Relaxed structures from a DFT study of these cases:
- an O vacancy with added S near the interface of amorphous SiO2 on amorphous InGaZnO4
- an O vacancy near the interface of amorphous SiO2 on amorphous InGaZnO4

They can include metastable forms and reference structures, such as a clean host or a free molecule. Learned potentials proposed many of the starting structures, and made any amorphous part.

A periodic cell (Ga20In20O149SSi35Zn20, charge +2), relaxed in r2SCAN:
245
Lattice="11 0 0 0 11 0 0 0 26.3236" pbc="T T T"
Si 9.297 10.084 0.128
O 7.604 9.968 0.205
O 4.705 10.267 0.168
O 6.701 1.89 0.343
O 9.744 0.553 0.474
O 1.562 7.455 0.517
Zn 8.824 2.157 0.594
O 4.641 3.748 0.556
Zn 0.457 5.778 0.577
Ga 6.266 0.168 0.729
O 2.15 2.483 0.747
O 2.033 10.387 0.817
In 5.429 5.787 0.909
O 9.553 6.016 1.003
O 6.658 7.462 1.176
O 10.004 9.042 1.185
In 8.649 7.568 1.915
Ga 0.936 8.756 1.863
Zn 3.04 3.873 1.951
In 1.879 0.996 2.202
O 9.101 3.223 2.184
O 1.098 4.732 2.191
O 6.08 10.838 2.51
Zn 4.622 9.416 2.636
O 4.351 5.419 2.677
O 2.728 8.474 2.817
Ga 10.733 3.617 2.874
O 10.992 7.497 3.081
O 6.068 2.881 3.178
O 0.746 10.275 3.155
O 3.512 10.958 3.314
O 0.529 2.06 3.426
O 3.208 2.576 3.449
Zn 7.913 2.486 3.465
Zn 3.712 7.018 3.704
O 8.199 8.566 3.702
Ga 5.617 4.553 3.777
Zn 0.859 5.929 3.845
O 7.082 5.676 3.917
Zn 7.426 10.311 3.864
In 5.048 1.246 3.97
Ga 2.268 9.839 4.138
O 8.599 0.837 4.245
O 5.171 8.267 4.214
O 10.406 4.553 4.514
In 10.675 0.616 4.697
Zn 6.861 7.445 4.849
In 10.005 8.178 4.792
O 2.458 6.163 4.913
Ga 2.581 2.24 5.148
O 6.184 10.954 5.289
O 1.796 0.599 5.438
In 8.462 4.988 5.369
O 4.844 4.655 5.451
O 7.347 3.208 5.608
O 2.732 9.027 5.694
O 10.73 9.81 5.753
O 4.303 1.942 5.915
O 8.638 7 5.929
Zn 5.044 9.345 5.913
O 0.225 6.985 6.124
In 7.905 1.249 6.338
O 10.092 1.889 6.346
O 1.902 3.573 6.314
Zn 10.884 3.672 6.315
Ga 3.211 5.013 6.252
Ga 1.935 7.537 6.456
Ga 5.701 3.546 6.711
O 6.253 7.983 6.901
In 2.092 10.501 7.244
O 9.448 4.775 7.329
O 8.309 10.472 7.307
O 3.064 6.419 7.417
Ga 10.045 6.633 7.537
O 4.318 10.196 7.548
Ga 4.628 1.011 7.599
Zn 10.149 9.811 7.597
O 6.222 1.926 7.662
O 6.599 4.905 7.768
Ga 7.593 8.861 7.796
O 4.039 3.937 7.855
O 1.582 8.621 8.127
O 2.864 1.287 8.274
Zn 10.389 1.656 8.322
Zn 5.7 6.646 8.277
O 0.397 0.023 8.435
Ga 2.413 3.081 8.354
O 9.262 8.146 8.38
O 8.532 2.211 8.646
Ga 8.031 4.036 8.616
O 0.592 3.226 8.791
O 0.384 6.132 8.817
In 2.316 6.984 9.345
O 4.41 7.686 9.415
O 6.951 9.271 9.504
Ga 6.906 1.553 9.603
O 5.19 0.727 9.669
Zn 4.887 4.149 9.697
Ga 10.86 4.646 9.748
In 4.861 9.65 9.681
Zn 0.94 9.637 9.886
O 9.009 4.814 10.02
O 6.633 3.367 10.114
O 3.158 3.103 10.188
O 6.428 6.315 10.367
O 3.618 5.616 10.494
O 2.834 10.081 10.544
In 3.17 1.113 10.609
In 8.55 9.363 10.775
O 10.345 10.37 10.798
O 1.368 8.002 11.041
Ga 8.018 5.931 11.145
O 7.789 0.948 11.187
Ga 4.868 6.85 11.184
O 0.657 5.005 11.371
Zn 2.542 4.351 11.482
O 9.101 7.338 11.627
Ga 10.644 0.912 11.781
O 10.077 2.661 11.753
In 7.99 2.926 11.933
O 1.435 1.41 11.998
O 4.818 8.598 11.952
O 4.087 0.652 12.446
In 0.181 6.882 12.378
In 2.741 8.938 12.504
O 7.639 4.87 12.606
O 7.587 9.455 12.629
Zn 0.249 3.759 12.915
O 5.873 2.651 13.003
O 4.544 5.939 13.021
Zn 8.001 0.322 13.214
O 10.032 0.109 13.39
O 2.436 4.384 13.381
O 2.155 7.057 13.395
Zn 8.497 7.968 13.527
Ga 5.791 9.287 13.464
Si 5.096 1.323 13.566
O 10.329 5.399 13.729
O 10.396 8.409 13.721
In 2.363 0.968 13.795
In 5.932 4.543 13.758
Si 3.084 5.804 13.843
O 1.39 10.08 13.805
O 6.161 0.132 13.888
O 8.436 2.148 14.027
Si 10.796 9.9 14.185
O 6.606 7.819 14.332
O 4.043 9.347 14.407
O 4.047 1.69 14.736
Si 9.701 5.516 15.22
Si 9.32 2.574 15.287
S 0.531 2.982 15.282
O 8.587 6.713 15.327
O 3.396 5.827 15.429
O 6.305 5.369 15.514
O 1.382 1.552 15.643
O 8.975 4.116 15.636
Si 6.935 6.825 15.584
O 10.265 10.104 15.723
Si 3.946 9.655 16.013
O 10.91 5.8 16.223
O 2.6 10.521 16.374
O 5.242 10.49 16.41
O 9.367 1.518 16.481
O 7.745 10.593 16.665
O 4.352 3.807 16.768
Si 9.321 10.913 16.774
Si 3.548 5.199 16.917
O 6.531 7.503 16.98
O 3.996 8.368 16.976
Si 2.206 0.932 17.059
O 6.109 1.776 17.218
Si 6.364 0.167 17.311
O 2.056 4.961 17.531
O 3.484 1.623 17.711
Si 4.795 2.597 17.733
Si 0.53 5.505 17.676
Si 5.13 7.55 17.818
O 4.429 6.101 17.938
O 1.067 0.948 18.151
O 9.838 10.645 18.274
O 0.503 6.956 18.377
O 10.605 4.441 18.481
O 6.252 10.74 18.865
Si 10.797 0.65 19.113
O 5.142 3.138 19.218
O 5.594 8.199 19.227
O 9.968 2.01 19.364
O 2.516 8.045 19.694
Si 10.311 3.528 19.795
Si 1.059 7.341 19.829
Si 5.717 9.667 19.948
O 3.065 4.071 20.437
O 4.191 9.965 20.41
O 0.336 10.996 20.465
Si 4.65 3.861 20.576
O 0.07 8.381 20.569
O 0.64 3.429 20.693
O 9.108 4.13 20.713
O 1.196 5.982 20.677
O 5.262 5.351 20.803
Si 3.251 8.77 20.955
Si 1.707 4.531 21.148
O 6.605 9.73 21.284
Si 0.553 9.697 21.397
O 4.039 7.612 21.773
O 2.098 9.478 21.834
O 4.987 2.964 21.875
Si 5.004 6.345 22.061
Si 8.809 3.949 22.3
O 6.459 6.906 22.438
O 7.528 3.004 22.52
O 1.873 4.625 22.74
O 10.729 9.886 22.741
Si 6.654 10.343 22.808
O 5.996 0.82 22.864
Si 6.073 2.42 22.942
O 8.861 8.031 22.858
O 10.149 3.397 23.01
O 8.529 5.386 23.059
O 8.231 10.582 23.126
Si 7.832 6.859 23.243
O 4.352 5.462 23.281
Si 9.355 9.476 23.437
Si 2.913 4.997 23.906
O 5.985 9.36 23.881
O 5.718 2.909 24.455
Si 10.566 3.412 24.583
O 2.388 6.304 24.722
O 0.725 2.315 24.838
O 2.968 3.646 24.812
O 7.564 6.918 24.852
O 9.646 9.419 25.015
O 2.837 9.052 25.087
O 2.978 0.879 25.163
O 10.91 4.903 25.178
O 9.125 3.157 25.325
Si 2.232 2.328 25.449
In 8.713 5.258 25.635
Si 2.764 7.536 25.708
In 6.186 8.439 25.666
Si 3.123 10.431 25.927
Si 5.923 3.209 26.035
O 4.319 7.256 26.19
O 6.87 4.535 26.27

A periodic cell (Ga20In20O149SSi35Zn20, charge +3, net moment 1 μB), relaxed in r2SCAN:
245
Lattice="11 0 0 0 11 0 0 0 26.3236" pbc="T T T"
Si 9.28 10.085 0.132
O 7.588 9.96 0.199
O 6.682 1.881 0.345
O 4.655 10.243 0.255
O 9.708 0.548 0.548
O 1.556 7.438 0.528
Zn 8.792 2.161 0.631
O 4.634 3.748 0.565
Zn 0.45 5.764 0.569
Ga 6.254 0.159 0.727
O 2.137 2.478 0.748
O 1.97 10.366 0.812
In 5.427 5.78 0.898
O 9.542 5.984 1.016
O 6.652 7.458 1.184
O 9.99 9.028 1.174
Ga 0.919 8.76 1.847
Zn 3.03 3.867 1.941
In 8.644 7.554 1.917
In 1.823 0.995 2.184
O 9.063 3.201 2.239
O 1.079 4.724 2.198
Zn 4.569 9.446 2.539
O 6.077 10.847 2.515
O 4.347 5.435 2.675
O 2.717 8.487 2.814
Ga 10.708 3.627 2.893
O 10.979 7.504 3.084
O 6.056 2.893 3.189
O 0.719 10.272 3.163
O 3.477 10.972 3.265
O 0.486 2.052 3.426
O 3.185 2.587 3.45
Zn 7.892 2.503 3.558
Zn 3.692 7.026 3.677
O 8.203 8.579 3.701
Ga 5.611 4.571 3.772
Zn 0.853 5.936 3.834
In 5.012 1.252 3.929
O 7.078 5.697 3.933
Zn 7.384 10.299 3.897
Ga 2.256 9.858 4.135
O 5.162 8.287 4.198
O 8.537 0.825 4.339
O 10.392 4.574 4.526
In 10.666 0.606 4.707
Zn 6.858 7.461 4.841
In 10.006 8.197 4.799
O 2.45 6.182 4.91
Ga 2.587 2.245 5.153
O 6.063 10.853 5.247
O 1.814 0.592 5.421
O 4.846 4.667 5.447
In 8.455 5.029 5.404
O 7.376 3.218 5.594
O 2.772 9.023 5.681
O 10.802 9.802 5.766
O 4.319 1.946 5.899
Zn 4.944 9.295 5.903
O 8.617 7.051 5.952
O 0.212 6.993 6.138
Ga 3.213 5.024 6.243
O 1.914 3.582 6.313
Zn 10.901 3.714 6.323
O 10.155 1.905 6.358
In 8.012 1.34 6.455
Ga 1.929 7.541 6.456
Ga 5.699 3.549 6.699
O 6.22 7.98 6.868
O 8.323 10.422 7.147
In 2.084 10.509 7.24
O 9.457 4.799 7.338
O 3.057 6.42 7.415
O 4.344 10.191 7.523
Ga 4.644 1.01 7.587
O 6.237 1.929 7.641
Ga 10.058 6.651 7.575
Zn 10.148 9.816 7.596
O 6.627 4.918 7.725
O 4.058 3.938 7.847
Ga 7.578 8.868 7.75
O 1.593 8.629 8.115
O 2.872 1.283 8.249
Ga 2.432 3.083 8.349
Zn 5.708 6.637 8.276
O 0.395 0.024 8.436
Zn 10.442 1.683 8.357
O 9.246 8.165 8.403
O 8.543 2.2 8.604
Ga 8.023 4.044 8.631
O 0.612 3.25 8.784
O 0.391 6.149 8.842
In 2.335 6.995 9.351
O 4.429 7.688 9.402
O 6.973 9.346 9.451
O 5.184 0.734 9.639
Ga 6.897 1.559 9.623
Zn 4.886 4.144 9.696
In 4.885 9.646 9.718
Ga 10.876 4.653 9.768
Zn 0.949 9.638 9.899
O 9.023 4.799 10.025
O 6.647 3.388 10.074
O 3.164 3.097 10.178
O 6.462 6.35 10.352
O 3.643 5.611 10.483
O 2.849 10.077 10.525
In 3.17 1.11 10.613
In 8.584 9.279 10.732
O 10.34 10.367 10.779
O 1.384 8.002 11.042
O 7.787 0.987 11.184
Ga 8.031 5.919 11.152
Ga 4.892 6.841 11.189
O 0.681 4.999 11.383
Zn 2.565 4.349 11.485
O 9.131 7.316 11.616
O 10.107 2.655 11.735
Ga 10.659 0.899 11.78
O 4.832 8.602 11.932
O 1.454 1.385 11.997
In 8.023 2.93 11.964
O 4.113 0.641 12.428
In 0.204 6.874 12.395
In 2.757 8.934 12.513
O 7.634 4.869 12.605
O 7.596 9.438 12.574
Zn 0.268 3.749 12.93
O 5.889 2.651 12.984
O 4.569 5.942 13.013
Zn 8.022 0.298 13.182
O 10.042 0.097 13.378
O 2.471 4.378 13.378
O 2.176 7.051 13.389
Si 5.121 1.317 13.549
Zn 8.508 7.975 13.523
Ga 5.808 9.287 13.454
O 10.333 5.394 13.727
O 10.405 8.404 13.714
In 2.388 0.949 13.802
In 5.936 4.528 13.777
Si 3.109 5.802 13.842
O 1.398 10.072 13.8
O 6.189 0.126 13.867
O 8.456 2.137 14.017
Si 10.804 9.894 14.186
O 6.627 7.833 14.327
O 4.056 9.351 14.394
O 4.074 1.687 14.718
Si 9.704 5.513 15.221
Si 9.329 2.569 15.285
S 0.538 2.99 15.275
O 8.595 6.714 15.322
O 3.416 5.83 15.424
O 6.311 5.382 15.514
O 1.399 1.565 15.624
O 8.973 4.11 15.624
Si 6.945 6.837 15.584
O 10.264 10.1 15.717
Si 3.958 9.661 16.006
O 10.912 5.791 16.224
O 2.611 10.535 16.35
O 5.255 10.496 16.396
O 9.377 1.512 16.476
O 7.75 10.592 16.679
O 4.364 3.808 16.761
Si 9.327 10.909 16.777
Si 3.557 5.199 16.916
Si 2.214 0.94 17.049
O 6.533 7.516 16.976
O 4 8.376 16.969
O 6.116 1.777 17.227
Si 6.367 0.167 17.318
O 2.063 4.96 17.52
O 3.491 1.627 17.704
Si 4.801 2.602 17.735
Si 0.535 5.498 17.679
Si 5.132 7.555 17.816
O 4.434 6.105 17.935
O 1.064 0.964 18.127
O 9.853 10.639 18.272
O 0.502 6.946 18.384
O 10.616 4.429 18.485
O 6.236 10.738 18.87
Si 10.81 0.65 19.106
O 5.134 3.149 19.22
O 5.589 8.198 19.229
O 9.971 2.003 19.368
O 2.507 8.025 19.712
Si 10.315 3.52 19.8
Si 1.042 7.336 19.84
Si 5.7 9.665 19.953
O 3.06 4.111 20.432
O 4.172 9.956 20.414
O 0.373 10.998 20.447
Si 4.641 3.874 20.576
O 0.056 8.388 20.567
O 0.641 3.421 20.705
O 9.111 4.124 20.719
O 1.156 5.982 20.703
O 5.275 5.353 20.819
Si 3.24 8.759 20.968
Si 1.696 4.536 21.154
O 6.579 9.725 21.298
Si 0.55 9.701 21.391
O 4.039 7.61 21.79
O 4.96 2.969 21.876
O 2.084 9.46 21.853
Si 5.005 6.346 22.073
Si 8.798 3.943 22.3
O 7.505 3.015 22.523
O 6.457 6.913 22.464
O 1.871 4.612 22.748
O 10.704 9.92 22.719
Si 6.623 10.347 22.816
O 5.972 0.826 22.866
Si 6.05 2.425 22.937
O 8.865 8.037 22.877
O 10.124 3.372 23.027
O 8.535 5.382 23.074
O 8.199 10.58 23.143
Si 7.84 6.859 23.248
O 4.353 5.461 23.297
Si 9.347 9.496 23.433
Si 2.914 4.981 23.908
O 5.941 9.387 23.908
O 5.7 2.909 24.457
Si 10.559 3.385 24.591
O 2.381 6.276 24.744
O 0.72 2.292 24.841
O 2.967 3.627 24.815
O 7.575 6.917 24.863
O 9.658 9.468 25.012
O 2.825 9.034 25.099
O 2.975 0.86 25.186
O 10.897 4.883 25.181
Si 2.228 2.313 25.447
O 9.13 3.131 25.362
In 8.71 5.244 25.624
Si 2.756 7.517 25.714
In 6.188 8.418 25.656
Si 3.091 10.409 25.945
Si 5.91 3.203 26.031
O 4.315 7.251 26.198
O 6.867 4.523 26.272

A periodic cell (Ga20In20O149SSi35Zn20, charge +1, net moment 1 μB), relaxed in r2SCAN:
245
Lattice="11 0 0 0 11 0 0 0 26.3236" pbc="T T T"
Si 9.287 10.082 0.125
O 4.707 10.286 0.144
O 7.595 9.981 0.194
O 6.7 1.899 0.333
O 9.741 0.557 0.436
O 4.633 3.754 0.547
O 1.552 7.469 0.515
Zn 8.823 2.159 0.607
Zn 0.458 5.783 0.587
Ga 6.26 0.181 0.732
O 2.139 2.503 0.742
O 2.036 10.415 0.809
In 5.424 5.795 0.918
O 9.559 6.021 1.012
O 6.681 7.451 1.165
O 9.988 9.048 1.189
Ga 0.914 8.759 1.886
Zn 3.022 3.893 1.961
In 8.662 7.559 1.962
In 1.868 1.013 2.204
O 9.083 3.231 2.186
O 1.083 4.745 2.201
O 6.071 10.847 2.506
Zn 4.604 9.431 2.647
O 4.333 5.428 2.673
O 2.679 8.486 2.826
Ga 10.711 3.631 2.886
O 10.942 7.506 3.096
O 0.726 10.296 3.145
O 6.053 2.904 3.161
O 3.498 10.965 3.307
O 0.51 2.072 3.427
O 3.189 2.581 3.438
Zn 7.899 2.512 3.495
Zn 3.679 7.029 3.698
O 8.182 8.573 3.733
Ga 5.612 4.573 3.776
O 7.077 5.7 3.926
Zn 0.82 5.941 3.869
Zn 7.407 10.322 3.886
In 5.035 1.264 3.961
O 8.588 0.845 4.244
O 5.144 8.27 4.186
Ga 2.242 9.865 4.151
O 10.378 4.568 4.522
In 10.659 0.62 4.703
In 9.984 8.197 4.836
O 2.435 6.173 4.912
Zn 6.828 7.459 4.858
Ga 2.567 2.255 5.144
O 6.143 10.964 5.28
O 1.797 0.606 5.423
O 4.832 4.673 5.446
In 8.437 5.013 5.407
O 7.336 3.21 5.587
O 2.739 9.031 5.691
O 10.812 9.806 5.762
O 4.292 1.967 5.907
Zn 5.004 9.355 5.896
O 8.627 7.027 5.994
O 0.213 6.984 6.147
Ga 3.194 5.021 6.247
In 7.898 1.258 6.349
O 1.885 3.585 6.307
Zn 10.866 3.68 6.324
O 10.086 1.89 6.351
Ga 1.925 7.55 6.461
Ga 5.682 3.545 6.698
O 6.215 7.978 6.864
O 8.332 10.394 7.13
In 2.074 10.508 7.242
O 9.437 4.775 7.351
O 3.064 6.428 7.414
O 4.302 10.206 7.545
Ga 4.612 1.02 7.591
Ga 10.033 6.639 7.57
Zn 10.149 9.813 7.593
O 6.209 1.929 7.652
O 6.599 4.907 7.742
Ga 7.576 8.85 7.746
O 4.026 3.944 7.849
O 1.578 8.622 8.133
Zn 5.664 6.633 8.232
O 2.848 1.294 8.263
Zn 10.381 1.659 8.333
O 0.384 0.024 8.444
Ga 2.4 3.087 8.354
O 9.239 8.159 8.44
O 8.508 2.185 8.633
Ga 8.011 4.025 8.626
O 0.58 3.227 8.787
O 0.371 6.138 8.846
In 2.32 6.98 9.35
O 4.418 7.684 9.404
O 6.954 9.369 9.432
Ga 6.886 1.556 9.621
O 5.168 0.748 9.668
Zn 4.872 4.142 9.689
In 4.861 9.657 9.66
Ga 10.86 4.637 9.762
Zn 0.943 9.634 9.892
O 9.008 4.768 10.045
O 6.625 3.385 10.101
O 3.145 3.103 10.187
O 6.471 6.37 10.365
O 3.643 5.613 10.502
O 2.836 10.078 10.544
In 3.166 1.112 10.611
In 8.588 9.236 10.682
O 10.341 10.342 10.807
O 1.375 7.988 11.05
O 7.775 0.994 11.204
Ga 8.026 5.908 11.153
Ga 4.891 6.858 11.167
O 0.672 4.985 11.383
Zn 2.56 4.353 11.491
O 9.139 7.293 11.632
Ga 10.65 0.885 11.777
O 10.096 2.64 11.761
In 8.014 2.938 11.949
O 4.821 8.596 11.946
O 1.441 1.398 12.014
O 4.103 0.651 12.447
In 0.199 6.859 12.39
In 2.745 8.926 12.497
O 7.587 9.424 12.545
O 7.638 4.87 12.627
Zn 0.277 3.724 12.915
O 5.881 2.642 13.028
O 4.554 5.956 13.039
Zn 8.014 0.291 13.134
O 10.038 0.089 13.397
O 2.466 4.377 13.394
O 2.156 7.051 13.417
Ga 5.813 9.277 13.434
Zn 8.508 7.98 13.498
Si 5.116 1.303 13.573
O 10.342 5.365 13.736
O 10.4 8.39 13.738
In 2.382 0.942 13.797
In 5.922 4.54 13.76
O 1.399 10.06 13.826
O 6.191 0.112 13.878
Si 3.097 5.805 13.854
O 8.454 2.129 14.03
Si 10.802 9.884 14.191
O 6.649 7.84 14.344
O 4.064 9.337 14.408
O 4.069 1.642 14.757
Si 9.713 5.494 15.221
Si 9.335 2.556 15.285
S 0.553 2.967 15.293
O 8.608 6.693 15.342
O 3.399 5.83 15.444
O 6.308 5.379 15.512
Si 6.961 6.825 15.583
O 1.4 1.532 15.654
O 8.991 4.095 15.653
O 10.277 10.089 15.735
Si 3.967 9.642 16.008
O 10.931 5.78 16.219
O 2.619 10.498 16.392
O 5.256 10.482 16.42
O 9.385 1.506 16.489
O 7.758 10.585 16.681
O 4.356 3.801 16.771
Si 9.335 10.903 16.777
Si 3.562 5.199 16.925
O 6.56 7.497 16.987
O 4.021 8.354 16.972
Si 2.222 0.914 17.06
O 6.121 1.773 17.223
Si 6.377 0.164 17.314
O 2.074 4.968 17.554
O 3.495 1.613 17.717
Si 4.802 2.59 17.732
Si 0.542 5.5 17.675
Si 5.156 7.542 17.815
O 4.453 6.093 17.947
O 1.089 0.927 18.163
O 9.85 10.635 18.281
O 0.497 6.957 18.37
O 10.618 4.438 18.486
O 6.26 10.743 18.872
Si 10.811 0.639 19.114
O 5.145 3.133 19.218
O 5.608 8.197 19.227
O 9.987 2.003 19.36
O 2.513 8.051 19.681
Si 10.321 3.522 19.795
Si 1.059 7.343 19.819
Si 5.724 9.666 19.946
O 3.069 4.07 20.441
O 4.195 9.961 20.405
O 0.337 10.994 20.476
Si 4.653 3.854 20.577
O 0.072 8.379 20.568
O 0.645 3.43 20.702
O 9.109 4.115 20.705
O 1.202 5.983 20.663
O 5.271 5.34 20.806
Si 3.253 8.766 20.945
Si 1.711 4.537 21.148
O 6.608 9.731 21.284
Si 0.556 9.691 21.402
O 4.037 7.601 21.756
O 2.103 9.471 21.831
O 4.986 2.951 21.872
Si 5.007 6.342 22.057
Si 8.806 3.947 22.294
O 6.458 6.913 22.427
O 7.526 3 22.514
O 1.872 4.648 22.738
O 10.737 9.872 22.75
O 8.861 8.03 22.844
Si 6.661 10.339 22.81
O 6.002 0.815 22.87
Si 6.073 2.417 22.945
O 10.144 3.401 23.012
O 8.525 5.389 23.031
O 8.241 10.581 23.117
Si 7.832 6.858 23.235
O 4.354 5.466 23.279
Si 9.357 9.468 23.438
Si 2.911 5.015 23.909
O 5.999 9.349 23.877
O 5.714 2.914 24.451
Si 10.561 3.425 24.587
O 2.392 6.327 24.717
O 0.723 2.329 24.829
O 2.962 3.662 24.806
O 7.567 6.915 24.84
O 9.634 9.401 25.016
O 2.832 9.068 25.086
O 2.977 0.9 25.151
O 10.907 4.917 25.173
O 9.124 3.168 25.333
Si 2.227 2.344 25.448
In 8.709 5.268 25.657
Si 2.759 7.556 25.715
In 6.193 8.444 25.677
Si 3.122 10.452 25.923
Si 5.918 3.217 26.033
O 4.314 7.273 26.198
O 6.859 4.546 26.258

A periodic cell (Ga20In20O149SSi35Zn20, charge +2), relaxed in r2SCAN:
245
Lattice="11 0 0 0 11 0 0 0 26.3236" pbc="T T T"
Si 9.273 10.086 0.139
O 7.582 9.98 0.232
O 4.675 10.277 0.222
O 9.737 0.558 0.44
O 6.7 1.898 0.355
O 1.559 7.474 0.522
Zn 8.824 2.163 0.597
O 4.638 3.764 0.555
Zn 0.469 5.791 0.577
Ga 6.25 0.184 0.74
O 2.146 2.514 0.75
O 1.996 10.412 0.812
In 5.43 5.799 0.907
O 9.569 6.019 1.024
O 6.692 7.449 1.167
O 9.99 9.063 1.207
Ga 0.915 8.784 1.864
Zn 3.035 3.903 1.955
In 8.67 7.565 1.953
In 1.855 1.027 2.197
O 9.102 3.225 2.187
O 1.092 4.759 2.207
O 6.072 10.875 2.522
Zn 4.583 9.462 2.582
O 4.35 5.448 2.674
O 2.682 8.507 2.812
Ga 10.72 3.65 2.887
O 10.953 7.527 3.096
O 6.066 2.921 3.171
O 0.722 10.315 3.155
O 3.49 10.993 3.294
O 3.21 2.61 3.445
O 0.534 2.102 3.452
Zn 7.909 2.52 3.487
Zn 3.686 7.052 3.677
O 8.186 8.582 3.73
Ga 5.616 4.587 3.776
O 7.083 5.714 3.941
Zn 0.832 5.962 3.855
Zn 7.409 10.335 3.875
In 5.037 1.281 3.952
Ga 2.249 9.878 4.135
O 8.596 0.854 4.247
O 5.144 8.309 4.152
O 10.373 4.591 4.523
In 10.669 0.635 4.701
Zn 6.818 7.479 4.826
In 9.994 8.219 4.822
O 2.448 6.189 4.901
Ga 2.571 2.269 5.136
O 6.154 10.988 5.283
O 1.805 0.621 5.426
O 4.84 4.691 5.449
In 8.435 5.034 5.422
O 7.348 3.228 5.589
O 2.74 9.046 5.676
O 10.791 9.827 5.769
O 4.301 1.984 5.904
Zn 5.01 9.373 5.862
O 8.643 7.051 6.002
O 0.225 7.001 6.125
Ga 3.199 5.034 6.236
In 7.904 1.271 6.339
O 10.093 1.913 6.343
O 1.895 3.598 6.308
Zn 10.875 3.7 6.304
Ga 1.935 7.56 6.443
Ga 5.688 3.558 6.693
O 6.218 7.982 6.829
O 8.325 10.421 7.163
In 2.09 10.516 7.228
O 9.448 4.793 7.356
O 3.067 6.439 7.404
Ga 10.042 6.664 7.544
O 4.314 10.211 7.519
Ga 4.638 1.023 7.57
O 6.222 1.95 7.645
Zn 10.149 9.848 7.604
O 6.616 4.928 7.725
Ga 7.588 8.841 7.708
O 4.038 3.963 7.854
O 1.582 8.635 8.113
Zn 5.651 6.63 8.197
O 2.875 1.304 8.253
Zn 10.399 1.684 8.314
O 0.411 0.054 8.424
Ga 2.419 3.097 8.355
O 9.251 8.176 8.427
O 8.525 2.2 8.625
Ga 8.01 4.034 8.628
O 0.599 3.246 8.791
O 0.377 6.165 8.817
In 2.32 7.006 9.337
O 4.437 7.661 9.384
O 6.948 9.296 9.406
O 5.208 0.726 9.643
Ga 6.904 1.572 9.614
In 4.875 9.637 9.618
Zn 4.874 4.14 9.701
Ga 10.862 4.672 9.732
Zn 0.947 9.656 9.877
O 6.632 3.394 10.087
O 9.015 4.748 10.056
O 3.164 3.092 10.193
O 6.451 6.313 10.386
O 3.601 5.619 10.487
O 2.881 10.024 10.473
In 3.169 1.076 10.552
In 8.575 9.189 10.652
O 10.286 10.336 10.706
O 1.354 8.012 11.035
O 7.821 1.017 11.184
Ga 8.014 5.873 11.17
Ga 4.874 6.827 11.165
O 0.659 5.024 11.351
Zn 2.533 4.346 11.472
O 9.123 7.278 11.603
Ga 10.627 0.849 11.734
O 1.441 1.191 11.85
O 10.141 2.628 11.922
In 8.04 2.925 11.989
O 4.794 8.541 11.96
O 4.078 0.625 12.399
In 0.187 6.888 12.382
In 2.74 8.927 12.475
O 7.539 9.396 12.492
O 7.634 4.845 12.649
O 5.879 2.626 12.986
Zn 0.293 3.849 12.968
O 4.507 5.864 13.021
Zn 7.973 0.247 13.098
O 9.974 -0.001 13.303
O 2.342 4.382 13.382
O 2.154 7.053 13.393
Ga 5.79 9.249 13.432
Si 5.081 1.298 13.521
Zn 8.482 7.966 13.471
In 2.337 0.9 13.74
O 10.309 5.423 13.716
O 6.152 0.1 13.834
In 5.904 4.503 13.781
Si 3.05 5.78 13.846
O 10.354 8.358 13.763
O 1.358 10.013 13.788
O 8.4 2.05 14.067
Si 10.762 9.866 14.171
O 6.67 7.778 14.285
O 4.041 9.392 14.392
O 4.008 1.703 14.663
S 0.581 2.259 14.914
Si 9.748 5.473 15.234
Si 9.294 2.466 15.305
O 3.369 5.785 15.427
O 8.605 6.633 15.425
O 6.306 5.355 15.519
O 9.121 4.02 15.638
Si 6.955 6.806 15.582
O 10.26 10.147 15.708
Si 3.92 9.8 15.976
O 0.001 5.722 16.193
O 2.611 10.804 16.204
O 1.484 2.325 16.294
O 5.248 10.58 16.388
O 9.359 1.527 16.587
O 7.752 10.593 16.694
O 4.384 3.831 16.834
Si 9.329 10.903 16.81
Si 3.549 5.21 16.934
O 6.455 7.58 16.895
O 3.919 8.532 16.98
Si 2.261 1.09 17.171
O 6.17 1.829 17.224
Si 6.378 0.213 17.315
O 2.086 4.975 17.595
Si 0.555 5.497 17.686
Si 4.872 2.639 17.799
Si 5.072 7.659 17.761
O 3.588 1.635 17.873
O 4.395 6.204 17.891
O 1.219 0.695 18.301
O 9.875 10.6 18.289
O 0.487 6.962 18.368
O 10.619 4.44 18.484
O 6.239 10.801 18.871
Si 10.849 0.577 19.152
O 5.578 8.268 19.175
O 10.072 1.981 19.309
O 5.268 3.193 19.262
O 2.51 8.08 19.678
Si 10.353 3.496 19.78
Si 1.07 7.342 19.815
Si 5.703 9.713 19.938
O 3.106 4.029 20.437
O 4.179 10.002 20.41
Si 4.695 3.877 20.606
O 1.259 5.968 20.627
O 0.081 8.344 20.607
O 0.225 10.968 20.576
O 0.673 3.424 20.694
O 9.127 4.058 20.693
O 5.262 5.382 20.822
Si 3.248 8.796 20.943
Si 1.749 4.523 21.131
O 6.589 9.746 21.278
Si 0.543 9.657 21.454
O 4.04 7.64 21.76
O 2.104 9.488 21.843
O 5.02 2.984 21.907
Si 5.001 6.38 22.071
Si 8.829 3.924 22.283
O 6.455 6.941 22.445
O 7.564 2.966 22.533
O 1.899 4.652 22.724
O 10.773 9.799 22.836
Si 6.67 10.343 22.807
O 6.013 0.819 22.894
O 8.865 8.006 22.853
Si 6.102 2.418 22.964
O 10.174 3.407 23.012
O 8.52 5.37 23.003
O 8.258 10.562 23.096
Si 7.836 6.835 23.228
O 4.361 5.501 23.3
Si 9.352 9.439 23.456
Si 2.92 5.019 23.907
O 6.01 9.37 23.898
O 5.742 2.926 24.469
Si 10.572 3.425 24.587
O 2.389 6.319 24.735
O 0.731 2.328 24.844
O 2.972 3.663 24.808
O 7.571 6.883 24.839
O 9.576 9.369 25.044
O 2.835 9.07 25.097
O 2.987 0.899 25.178
O 10.912 4.917 25.183
O 9.131 3.168 25.328
Si 2.237 2.349 25.452
In 8.721 5.261 25.662
Si 2.765 7.554 25.717
In 6.223 8.428 25.666
Si 3.107 10.448 25.942
Si 5.93 3.221 26.05
O 4.324 7.279 26.201
O 6.882 4.537 26.304
